Simulation summary

tetragonal lead titanate, Cl at an interstitial site (Cl<sub>i</sub>); DD-RSH-CAM (remark: the guest may have taken a host atom's site); shortest Cl–Ti bond length, q = +3: 2.45 Å